DFT results

We ran PBEsol+SOC on Li3CeSb2 (space group P-3m1) and found that its largest atomic spin magnetic moment is 0.811 Bohr magnetons and its largest single-atom μ_orb (magnitude) is 0.715 Bohr magnetons.

When BaSr2Fe2Si4O14 (space group C2, no. 5) is calculated with DFT-HSE06, the largest atomic spin magnetic moment is 4.243 Bohr magnetons.

When SrCu2B2O6 (space group I4/mcm, no. 140) is calculated with DFT-PBEsol (remark: not the ground state), the largest atomic spin magnetic moment is 0.607 Bohr magnetons.

We ran HSEsol on the MgMnSi (1 0 0) surface (space group P4/nmm, no. 129) (9.5 Å thick layer) (remark: doubtful: the result may owe much to the strain of another method's geometry) and found that its largest atomic spin magnetic moment is 3.687 Bohr magnetons.

We ran HISS on Sr2Ru3O8 (space group C2/m, no. 12) and found that its largest atomic spin magnetic moment is 1.453 Bohr magnetons.

When a neutral Cs vacancy (next to 2 Br and 4 Cl) in Cs4Cl3Br (space group Pm-3m) (32-atom cell) is calculated with DFT (LDA), the largest atomic spin magnetic moment is 0.159 Bohr magnetons.

We ran M06-SX on a neutral Hg-on-Se antisite defect (Hg_Se) (site 2 of 2) in Hg3SeTe2 (space group P3m1, no. 156) (36-site supercell) and found that its largest atomic spin magnetic moment is 0.000 Bohr magnetons.

When cesium plutonyl chloride (Cs2PuO2Cl4) (space group C2/m, no. 12) is calculated with DFT-PBEsol, the largest atomic spin magnetic moment is 1.632 Bohr magnetons.

When the CuZn2P2O8 (0 0 1) surface (space group P-1, no. 2) (6.1 Å thick layer) is calculated with r²SCAN+D3(BJ), the largest atomic spin magnetic moment is 0.686 Bohr magnetons.

We ran DFT-r2SCAN on the (010) surface of Fe2P2O7 (space group C2/m) (4.0 Å film) and found that its largest atomic spin magnetic moment is 3.596 Bohr magnetons.

When PbMnBr4 (space group P2/m) is calculated with r²SCAN+D3(BJ), the largest atomic spin magnetic moment is 4.627 Bohr magnetons.

When the Li2TlMnBr6 (1 0 0) surface (space group P-1, no. 2) (15.6 Å thick layer) is calculated with HSEsol, the largest atomic spin magnetic moment is 4.059 Bohr magnetons.